Computed values

According to r2SCAN+rVV10, the band of the Hf-O stretch of O bonded to two Ga and Hf (mixed with the Ga-O stretch of O bonded to two Ga and Hf; skeletal bend at Ga bonded to five O; one mode per cell) at the reacting site after the step HfCl4 → HfCl3* + Cl* on adsorbate-free β-Ga2O3(010) surface (in-plane cell area of 1.4 nm²) (remark: such values missed their lab check in r2SCAN+rVV10; other bonds also changed, which the equation doesn't show; the product may have lower forms) has a harmonic wavenumber of 658 cm-1.
According to DFT-r2SCAN, polar Pca2₁ Hf0.5Zr0.5O2 containing Eu on 12.5% of cation sites together with compensating O-site vacancies on 3.12% of O sites (fully relaxed, one Hf14Zr14Eu4O62 SQS, uniform shift-across (SA) switching path through Pbcm, O passing through the cation planes) (remark: not checked against measurements) has a switching barrier of 170.9 meV per formula unit, an energy of the reversed state relative to the start, with the dopants left in place of 27.5 meV per formula unit and a spontaneous polarization (half the charge switched along c) of 70.0 μC/cm².
At the HSE06 (partly with r2SCAN force constants) + T-matrix level, Rh on Al's site in alpha-Al2O3 (space group R-3c) (neutral) (remark: not checked against measurements) shows a lowest resonant phonon-scattering frequency (sharp or broad, from the scattering phase shifts) of 8.9 THz.
At the HSE06 on r2SCAN geometries level, Se_N at an a-type edge threading dislocation in hexagonal GaN (space group P63mc, No. 186) (Burgers vector 1/3⟨11-20⟩, line along [0001], glide plane (1-100), core structure: 5/7 ring, one defect per 10.4 Å of line) (remark: the same calculation in r2SCAN missed its lab check in Si) shows a binding energy to the dislocation (positive if they attract, Fermi level 1.6 eV above the valence band) of 2.28 eV and a binding energy to the dislocation (positive if they attract, Fermi level 2.8 eV above the valence band) of 2.28 eV.
At the DFT-r2SCAN level, Mg on In's site next to S on P's site in zinc-blende InP (space group F-43m) (charge 0, atom: S with 1 Mg at 2.53 Å and 3 In at 2.62 Å, part of the defect) shows a Bader charge of S (ground state) of -1.03 e.
At the HISS level, the oxygen interstitial (O_i) in the vicinity of the bixbyite In2O3(001)–amorphous Al2O3 interface (7.5 Å into the bixbyite In2O3 from interface 1, bonded to 1 In + 2 O at charge +2, bonded to 4 In at charge -2) (remark: one site in one model; the defect moves or rebonds away from this site; its depth differs with its charge; the same calculation in HSE06 missed its lab check) shows a transition level above valence band of bixbyite In2O3 (0/-2) of 2.96 eV.
According to DFT-r2SCAN, cubic SrTiO3 (Pm-3m) containing 2.1×10²¹ cm⁻³ substitutional Sb on Ti sites (12.5% site fraction) (without spin-orbit coupling, periodic arrangement of neutral dopant atoms, undoped bulk r2SCAN cell dimensions) (remark: not checked against measurements; forms that distort the whole host were lower) has a dopant scattering potential for electrons (rms matrix element times cell volume, between states 0.80 Å⁻¹ apart and 0.09 eV from the band edge) of 71 eV Å³.
According to DFT-r2SCAN, interstitial Mn in zinc-blende AlP (space group F-43m) has a Bader charge of the Mn atom (defect charge +2) of 0.91 e, a Bader charge of the Mn atom (defect charge +1) of 0.67 e and a Bader charge of the Mn atom (defect charge 0) of 0.45 e.